Sc2SnC MAX phase by DFT-r2SCAN => unscreened plasma energy of the conduction electrons 4.69 eV, minimum Drude plasma frequency over polarization directions 1.62 eV, lowest-energy plasmon 13.92 eV, threshold photon energy ħω_ib for interband absorption 0.57 eV, plasmonic quality factor −ε1/ε2 at 633 nm 0.19, solar absorptance of an opaque sample 47 %
Zr6Ir5Pd (P2/m, no. 10) by DFT-r2SCAN => unscreened plasma energy of the conduction electrons 4.93 eV, minimum Drude plasma frequency over polarization directions 4.45 eV, lowest-energy plasmon 11.81 eV, plasmonic quality factor −ε1/ε2 at 633 nm 0.38, solar absorptance of an opaque sample 38 %, daylight transmission at 10 nm thickness 36 %